DFT results

Formula, System, Theory, Remark, Result
amorphous InGaZnO4 quenched at 3 K/ps, "Ga atom (bonded to 5 O; 3.83 Å from the defect) at an O vacancy holding one H (charge +1; as H on metal; the missing O was bonded to 3 In; nearest metals In at 1.9 Å, In at 2.2 Å, In at 2.3 Å, Ga at 2.9 Å and Ga at 3.5 Å)", HSE06 on r2SCAN geometries, such values missed their lab check; a learned potential made the glass, quadrupole coupling C_Q of ⁷¹Ga 5.0 MHz
wurtzite AlN with Zn on 16.7% of the cation sites and Si on 16.7% of the cation sites, "(0001) film at +1% biaxial strain, one quasi-random Al32Zn8Si8N48 cell", r2SCAN+rVV10, -, volume per cation site 21.07 Å³; c/a ratio 1.588; mean internal parameter u 0.3818; mean in-plane stress (positive if tensile) 4.4 GPa
amorphous In-Ga-Zn oxide (In:Ga:Zn = 1:1:2), "Ga atom (bonded to 4 O at 1.82 to 1.91 Å) (the higher in coupling of 2 such), defect-free, quenched sample 1", HSE06 on r2SCAN geometries, such values missed their lab check; a learned potential made the glass, quadrupole coupling C_Q of ⁷¹Ga 22.9 MHz
"hexafluorobutadiene adsorbed on TiN(111), with a full layer of O in the places of the next N, and H on one O in three", "coverage 1.08 per nm², intact", r2SCAN+rVV10, "not checked against measurements; an idealized termination; at best metastable, as a reacted form is lower in r2SCAN+rVV10", adsorption energy (negative if bound) -0.71 eV